Computed values

ωB97M(2)//PBE0-D3(BJ) run on gas-phase reaction BMe2(vinyl) → BHMe2 + C2H2 (remark: not checked against measurements) finished: heat of reaction at 298 K (ΔH, negative if exothermic) = 195.1 kJ/mol
r2SCAN+rVV10 run on gaseous trifluoroacetic acid (CF3COOH), O atom (bonded to C), isolated molecule finished: internuclear distance of the oxygen-carbon bond = 1.19 angstrom